[PBEsol ΔSCF on r²SCAN+rVV10 geometries] hydroxylated wurtzite ZnO(0001) (5.6 bridging OH/nm²), surface Zn atom (bonded to 4 O, and to Cl of the adsorbate; 1.0 Å below the adsorbate-free surface's top heavy atom) beside intact adsorbed BCl3, coverage 0.92 per nm² (remark: its lab check passed, but had no case like this; the slab has an unscreened polarization field; the slab's own field lowers the top's lines by roughly 0.2 eV against the substrate's; its calibration, in a metal, may not carry over; at best metastable, as a reacted form is lower; a bond of the surface opens): core-level Zn 2p3/2 binding energy (from the vacuum level of the adsorbate-free surface, calibrated to one measured line) = 1024.05 eV